Zr2Fe3Ge (space group P63/mmc), neutral zirconium antisite on the iron site (Zr_{Fe}), 36-atom cell, μi = μi(pure element)
functional: GGA-PBEsol
energy of formation: 1.6 eV

AgCu5Zn4 (space group P4/mmm)
functional: GGA-PBEsol
mean density of states in a window of roughly ±0.2 eV centred on EF: 0.266 states/eV per atom

Ti3Rh (space group Cmcm), (001) surface, film 17.5 angstroms in thickness
functional: rev-vdW-DF2
mean density of states in a window of roughly ±0.2 eV centred on EF: 1.149 states/eV per atom

Ta3ReS6Se2 (space group Cm), antimony substituting for selenium (Sb_{Se}), 1 of 4 replaced
functional: rVV10
energy of substitution: 1.8 eV

PbO2 (space group Pnma), (001) surface, film 8.5 angstroms in thickness
functional: r²SCAN
average nearest-neighbour interatomic distance: 2.110 Å
slab thickness between the outermost nuclei: 9.354 Å
shortest interatomic contact: 2.002 Å

In5P4As (space group R-3m), (11-20) surface, film 5.8 angstroms in thickness
functional: HSE06
mean density of states in a window of roughly ±0.2 eV centred on EF: 0.463 states/eV per atom

Y3RhAl3Sn2 (space group P31m), neutral yttrium self-interstitial (Y_{i}), 27-atom cell, μi = μi(pure element)
functional: PET-OMat-S (machine-learned potential)
remark: doubtful: a label or description may not fit the structure that was computed
energy of formation: 2.9 eV

Ge5Si3C6 (space group Cm), aluminum substituting for germanium (Al_{Ge}) (site 5 of 5), 1 of 20 replaced
functional: HSE06
energy of substitution: -0.6 eV

Y6N5F (space group C2/m), (010) surface, 15.5 Å film
functional: HSE12s
work function: 3.0 eV

PbZrSe3 (space group Pnma)
functional: GGA-PBEsol
average volume per atom: 26 Å^3/atom

filled skutterudite ThPt4Ge12, neutral vacant germanium site (Va_{Ge}), 34-atom cell, μi = μi(pure element)
functional: HSE06
remark: doubtful: it includes the strain energy of another functional's geometry
energy of formation: 1.8 eV

1T-NbTe2, 2D slab, 4-layer-thick film
functional: r2SCAN+D3(BJ)
cleavage energy: 0.5 J/m2

Bi3Se4 (space group R-3m), titanium substituting for bismuth (Ti_{Bi}) (site 1 of 2), 1 of 12 replaced
functional: optB88-vdW
mean density of states in a window of roughly ±0.4 eV centred on EF: 0.650 states/eV per atom
net magnetic moment of the simulation cell (spin only): 0.002 μB
largest local magnetic moment (spin contribution): 0.001 μB

HfCrAlC (space group P-6m2)
functional: r2SCAN+rVV10
mean density of states in a window of roughly ±0.4 eV centred on EF: 0.355 states/eV per atom
spin polarisation near the Fermi level: 13.07 %
largest local magnetic moment (spin contribution): 1.946 μB

Ta6Nb2CN3 (space group P2/m), Mo substituting for Nb, 1 in 4
functional: rev-vdW-DF2
remark: doubtful: it includes the strain energy of another functional's geometry
energy of substitution: 0.9 eV

Cd5HgTe6 (space group P1), neutral mercury antisite on the tellurium site (Hg_{Te}) (site 1 of 6), 24-atom cell, μi = μi(pure element)
functional: PET-OMat-S (machine-learned potential)
energy of formation: 2.3 eV